Computed values

orthorhombic MnFe$_{2}$Co$_{2}$Ni$_{7}$ (space group Pmmm) / GGA-PBE / electronic density of states near the Fermi level (within about 0.4 eV) 0.877 states/eV per atom / spin polarisation near the Fermi level -36.39 % / largest atomic spin magnetic moment 3.199 μB
FeIr (space group R-3m), +1.5% biaxial strain in the (0001) plane / GGA-PBEsol (remark: doubtful: the average over energy may be far from the value at the Fermi level itself, and can even change the other way) / electronic density of states near the Fermi level (within about 0.4 eV) 0.934 states/eV per atom
rhombohedral Sc$_{2}$Fe$_{17}$C$_{3}$ (space group R$\bar{3}$m), uniaxial [0001] strain of +2.4%, laterally clamped / GGA-PBEsol / electronic density of states near the Fermi level (within about 0.4 eV) 1.024 states/eV per atom / spin polarisation near the Fermi level -8.61 % / largest atomic spin magnetic moment 2.381 μB / σ (uniaxial, tension positive) 6.935 GPa
MgMn4S6 (space group R-3) / GGA-PBEsol / electronic density of states near the Fermi level (within about 0.4 eV) 0.574 states/eV per atom / spin polarisation near the Fermi level -1.10 % / largest atomic spin magnetic moment 3.147 μB
Ni8GeSi3 (space group Imm2) / GGA-PBEsol / electronic density of states near the Fermi level (within about 0.4 eV) 0.508 states/eV per atom
tetragonal MnFe$_{5}$Ni$_{6}$ (space group P4/mmm), biaxially strained by -2% in the (001) plane / GGA-PBEsol / electronic density of states near the Fermi level (within about 0.4 eV) 0.972 states/eV per atom / spin polarisation near the Fermi level -4.97 % / largest atomic spin magnetic moment 2.459 μB / mean in-plane normal stress in the tension-positive convention -6.609 GPa
trigonal Ta$_{2}$Si$_{4}$C$_{5}$Ge (space group P3m1) / GGA-PBE / electronic density of states near the Fermi level (within about 0.4 eV) 0.324 states/eV per atom
trigonal Fe$_{3}$Co$_{10}$Pt (space group P3m1), biaxially strained by -2% in the (0001) plane / GGA-PBEsol / electronic density of states near the Fermi level (within about 0.4 eV) 1.173 states/eV per atom / spin polarisation near the Fermi level -28.97 % / largest atomic spin magnetic moment 2.129 μB / strain energy 14.19 meV/atom / mean in-plane normal stress in the tension-positive convention -10.81 GPa
tetragonal Fe$_{2}$PtNi (space group P4mm), uniaxial strain ε = +3% along [001] / GGA-PBEsol / electronic density of states near the Fermi level (within about 0.4 eV) 0.802 states/eV per atom / spin polarisation near the Fermi level -40.98 % / largest atomic spin magnetic moment 2.742 μB / σ (uniaxial, tension positive) 6.228 GPa
monoclinic ZrHf$_{5}$C$_{6}$ (space group C2/m), same cell size and shape as ZrTa$_{5}$C$_{6}$ / PW91 / electronic density of states near the Fermi level (within about 0.4 eV) 0.140 states/eV per atom
C14 ZrMn2 (space group P63/mmc) / GGA-PBEsol / electronic density of states near the Fermi level (within about 0.4 eV) 1.292 states/eV per atom / spin polarisation near the Fermi level 12.20 % / largest atomic spin magnetic moment 0.860 μB
hexagonal YFe$_{2}$ (space group P6$_{3}$/mmc), biaxially strained by +2.25% in the (0001) plane / GGA-PBE / electronic density of states near the Fermi level (within about 0.4 eV) 1.028 states/eV per atom / spin polarisation near the Fermi level -20.56 % / largest atomic spin magnetic moment 1.928 μB; vs lab value: unstrained YFe2 (MgCu2 type, Fd-3m): ordered moment = 1.77 μB (for Fe)